{"compound": "zinc blende SiC", "system": "Si-vacancy-assisted migration of Si-site Sn, path: the lowest for long-range travel, charge +1", "method": "r2SCAN", "remark": "not checked against measurements", "E_mig [eV]": 7.22, "pressure derivative of the migration barrier, dE_m/dP [Å3]": 12.7, "strain derivative of the migration barrier for biaxial strain in the (001) plane (tensile positive), minimum over orientations [meV/%]": -430, "highest slope of migration energy vs. tensile biaxial strain in the (001) plane among hop orientations [meV/%]": 32, "lower limit over orientations of the slope of hopping barrier versus tensile strain, uniaxial loading along [110] [meV/%]": -238, "(∂E_m/∂ε)_max over orientations, uniaxial stress along [110], tension positive [meV/%]": 22}
{"compound": "hydroxylated anatase TiO2(001), with 4.7 terminal OH per nm²", "system": "surface O atom (bonded to H and Ti, and to Al of the adsorbate; donating an H bond to O; level with the adsorbate-free surface's top heavy atom) beside the adsorbed product of the step O-H* + AlCl3 → O-AlCl2* + HCl, coverage 0.78 per nm²", "method": "r2SCAN+rVV10", "remark": "the real surface's full reconstruction is left out; the product may have lower forms", "interatomic distance between bonded O and H atoms [Å]": 0.99, "interatomic distance between bonded O and Ti atoms [Å]": 1.97, "O–Al bond length to the adsorbate [Å]": 1.81, "H···O distance of the donated hydrogen bond [Å]": 1.87}
{"compound": "gas-phase protolysis MoH2(EtCp)2 + CH3OH → MoH2(CH3O)(EtCp) + EtCpH", "system": "EtCpH: 1-ethylcyclopentadiene", "method": "transition-state theory with Eckart tunneling on r2SCAN-D4//ωB97X-D3(BJ)", "remark": "the same calculation in ωB97M-V missed its lab check on rates; part of the path wasn't followed, so the barrier may be higher", "log₁₀[k_∞(100 °C)/(cm³ molec⁻¹ s⁻¹)]": -32.7, "log₁₀[k_∞(200 °C)/(cm³ molec⁻¹ s⁻¹)]": -29.0, "log₁₀[k_∞(300 °C)/(cm³ molec⁻¹ s⁻¹)]": -26.6, "log₁₀[k_∞(400 °C)/(cm³ molec⁻¹ s⁻¹)]": -24.8}
{"compound": "TiN", "space_group": "Fm3̄m", "system": "Sn in solid solution, chemical potentials bounded by the elemental phases or spontaneous vacancy formation, competing compounds not considered", "method": "optB86b-vdW on r2SCAN geometries", "remark": "not checked against measurements", "activation energy for interstitial diffusion at equilibrium under Ti-rich conditions, referenced to the most stable site [eV]": 10.58, "activation energy for interstitial diffusion at equilibrium under N-rich conditions, referenced to the most stable site [eV]": 13.10}
{"compound": "amorphous In-Ga mixed oxide with a molar In-to-Ga ratio of 2:1", "system": "H atom (neighbours In at 1.83 Å (which has 4 O); nearest O at 2.41 and 2.62 Å; H at 1.44 Å) at two interstitial H from a split H2 (charge 0; as one H on metal and a hydroxyl; the metals nearest to either H are In at 1.8 Å, Ga at 2.6 Å, In at 2.7 Å, In at 2.7 Å and In at 2.8 Å)", "method": "LAK on r2SCAN geometries", "remark": "such values missed their lab check, which had only other elements; a learned potential made the glass", "²H NMR quadrupolar coupling parameter C_Q [MHz]": 0.042, "quadrupolar asymmetry parameter η_Q": 0.32}
{"compound": "Zr at an W site in a-W₅₀Si₂₀N₃₀", "system": "mean value over the sites sampled", "method": "r2SCAN", "remark": "a learned potential made the glass", "Bader charge on the Zr atom [e]": 1.72, "atomic volume of Zr from Bader analysis [Å3]": 12.2, "μ(Zr) [μB]": 0, "distance from Zr to its nearest neighbor [Å]": 2.10}
{"compound": "amorphous oxide with a metal composition of In:Ga:Zn = 1:2:1", "system": "In atom (bonded to 4 O; to 5 O without the defect; 2.91 Å from the defect) at an O vacancy holding one H (charge +1; as H on metal; the missing O was bonded to 1 In, 1 Ga and 1 Zn; nearest metals Zn at 2.0 Å, Ga at 2.0 Å, In at 2.9 Å, Ga at 3.1 Å and Ga at 3.2 Å)", "method": "HSE06 on r2SCAN geometries", "remark": "such values missed their lab check, which had only other elements; a learned potential made the glass; the sign means little, as η is near 1", "¹¹⁵In NQCC (C_Q) [MHz]": 195}
{"compound": "lithium diffusion in the Rh lattice", "method": "RPBE", "remark": "the same calculation in r2SCAN missed its lab check", "energy barrier for migration of the pair formed by Li on a Rh site and a Rh vacancy [eV]": 1.55, "migration barrier of the Li interstitial or interstitialcy [eV]": 1.52}